Simulation summary

| formula | space group | theory | remark | formation enthalpy [eV/atom] |
|---|---|---|---|---|
| Co₂NiAg | P2₁/m | r2SCAN | doubtful: it includes the strain energy of another functional's geometry | 0.3 |